First-principles data

formula & space group & method & remark & E_form [eV atom⁻¹] \\
\hline
Ti₄RhAu₇ & C2/m & r²SCAN & - & -0.3 \\
Zn₂Al & C2/m & rVV10 & doubtful: it includes the strain energy of another functional's geometry & 0.0 \\